* interstitial H in amorphous In-Zn oxide (In:Zn = 5:1), 174-atom sample no. 4: DD-PBE0 + transition-state theory with r2SCAN prefactors (remark: a learned potential made the glass; the activation energy is too high, to judge by measurements) Ea of defect diffusion in charge state +1, 100–400 °C 1.29 eV, lg(D0 / cm² s⁻¹), charge state +1, Arrhenius fit over 100–400 °C -1.8
* interstitial H in amorphous Ga-Zn oxide (Ga:Zn = 1:5), mean over samples: r2SCAN + transition-state theory (remark: a learned potential made the glass; the activation energy is too high, to judge by measurements) Ea of defect diffusion in charge state +1, 100–400 °C 1.16 eV
* V_O in a-In-Zn-O (In:Zn = 1:1), S3 (162-atom structural model): HSE06 (relaxed in HSE06) + transition-state theory with r2SCAN prefactors (remark: a learned potential made the glass; not checked against measurements) Ea of defect diffusion in charge state +2, 100–400 °C 0.89 eV, lg(D0 / cm² s⁻¹), charge state +2, Arrhenius fit over 100–400 °C -3.4
* oxygen vacancy in amorphous indium–gallium–zinc oxide (In:Ga:Zn atomic ratio 4:1:1), S3 (174-atom structural model): HSE06 + transition-state theory with r2SCAN prefactors (remark: a learned potential made the glass; not checked against measurements) Ea of defect diffusion in charge state +2, 100–400 °C 1.00 eV, lg(D0 / cm² s⁻¹), charge state +2, Arrhenius fit over 100–400 °C -2.3
* H_i in a-In-Ga-Zn-O (In:Ga:Zn = 1:1:2), S3 (162-atom structural model): r2SCAN + transition-state theory (remark: a learned potential made the glass; the activation energy is too high, to judge by measurements) Ea of defect diffusion in charge state +1, 100–400 °C 0.99 eV, lg(D0 / cm² s⁻¹), charge state +1, Arrhenius fit over 100–400 °C -1.6
* an O vacancy in amorphous Ga-Zn oxide (Ga:Zn = 5:1), 174-atom sample no. 6: r2SCAN + transition-state theory (remark: a learned potential made the glass; not checked against measurements) Ea of defect diffusion in charge state +2, 100–400 °C 1.87 eV, lg(D0 / cm² s⁻¹), charge state +2, Arrhenius fit over 100–400 °C 0.2
* H_i in a-In-Ga-Zn-O (In:Ga:Zn = 1:3:6), S3 (154-atom structural model): r2SCAN + transition-state theory (remark: a learned potential made the glass; the activation energy is too high, to judge by measurements) Ea of defect diffusion in charge state +1, 100–400 °C 1.08 eV, lg(D0 / cm² s⁻¹), charge state +1, Arrhenius fit over 100–400 °C -2.2
* H interstitial in amorphous In-Ga-O (In:Ga = 3:1), S7 (180-atom structural model): HSE06 + transition-state theory with r2SCAN prefactors (remark: a learned potential made the glass; the activation energy is too high, to judge by measurements) Ea of defect diffusion in charge state +1, 100–400 °C 1.19 eV, lg(D0 / cm² s⁻¹), charge state +1, Arrhenius fit over 100–400 °C -1.0
* an O vacancy in amorphous In-Ga oxide (In:Ga = 1:2), 180-atom sample no. 3: DD-PBE0 + transition-state theory with r2SCAN prefactors (remark: a learned potential made the glass; not checked against measurements; the highest saddle's energy is only estimated) Ea of defect diffusion in charge state +2, 100–400 °C 1.04 eV, lg(D0 / cm² s⁻¹), charge state +2, Arrhenius fit over 100–400 °C -0.8
* oxygen vacancy in amorphous indium–gallium–zinc oxide (In:Ga:Zn atomic ratio 3:1:1), S3 (168-atom structural model): HSE06 + transition-state theory with r2SCAN prefactors (remark: a learned potential made the glass; not checked against measurements; the highest saddle's energy is only estimated) Ea of defect diffusion in charge state +2, 100–400 °C 1.38 eV, lg(D0 / cm² s⁻¹), charge state +2, Arrhenius fit over 100–400 °C -1.0
* an O vacancy in amorphous In-Ga-Zn oxide (In:Ga:Zn = 2:1:1), 171-atom sample no. 5: r2SCAN + transition-state theory (remark: a learned potential made the glass; not checked against measurements) Ea of defect diffusion in charge state +2, 100–400 °C 1.45 eV, lg(D0 / cm² s⁻¹), charge state +2, Arrhenius fit over 100–400 °C -2.0
* oxygen vacancy in amorphous indium–gallium–zinc oxide (In:Ga:Zn atomic ratio 1:1:4), S3 (156-atom structural model): r2SCAN + transition-state theory (remark: a learned potential made the glass; not checked against measurements) Ea of defect diffusion in charge state +2, 100–400 °C 1.33 eV, lg(D0 / cm² s⁻¹), charge state +2, Arrhenius fit over 100–400 °C -1.1
* an O vacancy in amorphous Ga-Zn oxide (Ga:Zn = 1:2), mean over samples: HISS + transition-state theory with r2SCAN prefactors (remark: a learned potential made the glass; not checked against measurements) Ea of defect diffusion in charge state +2, 100–400 °C 1.60 eV
* oxygen vacancy in amorphous indium–gallium–zinc oxide (In:Ga:Zn atomic ratio 4:2:3), S6 (168-atom structural model): HSE06 + transition-state theory with r2SCAN prefactors (remark: a learned potential made the glass; not checked against measurements; corrected for the glass's own relaxation) Ea of defect diffusion in charge state +2, 100–400 °C 1.23 eV, lg(D0 / cm² s⁻¹), charge state +2, Arrhenius fit over 100–400 °C -0.9
* V_O in a-Ga-Zn-O (Ga:Zn = 2:1), S2 (168-atom structural model): HSE06 (relaxed in HSE06) + transition-state theory with r2SCAN prefactors (remark: a learned potential made the glass; not checked against measurements) Ea of defect diffusion in charge state +2, 100–400 °C 1.64 eV, lg(D0 / cm² s⁻¹), charge state +2, Arrhenius fit over 100–400 °C 0.0
* oxygen vacancy point defect in non-crystalline In2O3, S7 (180-atom structural model): r2SCAN + transition-state theory (remark: a learned potential made the glass; not checked against measurements; corrected for the glass's own relaxation) Ea of defect diffusion in charge state +2, 100–400 °C 1.57 eV, lg(D0 / cm² s⁻¹), charge state +2, Arrhenius fit over 100–400 °C 0.7
* H interstitial defect in amorphous InGaZnO4, cooling rate = 270 K/ps, S2 (168-atom structural model): r2SCAN + transition-state theory (remark: a learned potential made the glass; the activation energy is too high, to judge by measurements) Ea of defect diffusion in charge state +1, 100–400 °C 1.49 eV, lg(D0 / cm² s⁻¹), charge state +1, Arrhenius fit over 100–400 °C -1.3
* oxygen vacancy in amorphous indium–gallium–zinc oxide (In:Ga:Zn atomic ratio 1:3:2), S8 (168-atom structural model): r2SCAN + transition-state theory (remark: a learned potential made the glass; not checked against measurements) Ea of defect diffusion in charge state +2, 100–400 °C 1.50 eV, lg(D0 / cm² s⁻¹), charge state +2, Arrhenius fit over 100–400 °C -1.9
* oxygen vacancy point defect in non-crystalline Ga2O3, S6 (180-atom structural model): HISS + transition-state theory with r2SCAN prefactors (remark: a learned potential made the glass; not checked against measurements; corrected for the glass's own relaxation) Ea of defect diffusion in charge state +2, 100–400 °C 2.05 eV, lg(D0 / cm² s⁻¹), charge state +2, Arrhenius fit over 100–400 °C -0.8
* an O vacancy in amorphous In-Ga-Zn oxide (In:Ga:Zn = 1:2:1), 171-atom sample no. 5: HSE06 (relaxed in HSE06) + transition-state theory with r2SCAN prefactors (remark: a learned potential made the glass; not checked against measurements; corrected for the glass's own relaxation) Ea of defect diffusion in charge state +2, 100–400 °C 1.56 eV, lg(D0 / cm² s⁻¹), charge state +2, Arrhenius fit over 100–400 °C -1.1
* oxygen vacancy in amorphous indium–gallium–zinc oxide (In:Ga:Zn atomic ratio 5:1:6), S4 (162-atom structural model): r2SCAN + transition-state theory (remark: a learned potential made the glass; not checked against measurements) Ea of defect diffusion in charge state +2, 100–400 °C 1.34 eV, lg(D0 / cm² s⁻¹), charge state +2, Arrhenius fit over 100–400 °C -0.9
* interstitial H in amorphous In-Ga oxide (In:Ga = 1:1), 180-atom sample no. 2: HISS + transition-state theory with r2SCAN prefactors (remark: a learned potential made the glass; the activation energy is too high, to judge by measurements) Ea of defect diffusion in charge state +1, 100–400 °C 1.35 eV, lg(D0 / cm² s⁻¹), charge state +1, Arrhenius fit over 100–400 °C -1.3
* oxygen vacancy in amorphous indium–gallium–zinc oxide (In:Ga:Zn atomic ratio 3:2:1), S5 (174-atom structural model): r2SCAN + transition-state theory (remark: a learned potential made the glass; not checked against measurements) Ea of defect diffusion in charge state +2, 100–400 °C 1.17 eV, lg(D0 / cm² s⁻¹), charge state +2, Arrhenius fit over 100–400 °C -2.1
* interstitial H in amorphous In-Ga-Zn oxide (In:Ga:Zn = 10:1:1), 177-atom sample no. 1: HISS + transition-state theory with r2SCAN prefactors (remark: a learned potential made the glass; the activation energy is too high, to judge by measurements; the highest saddle's energy is only estimated) Ea of defect diffusion in charge state +1, 100–400 °C 1.76 eV, lg(D0 / cm² s⁻¹), charge state +1, Arrhenius fit over 100–400 °C -0.9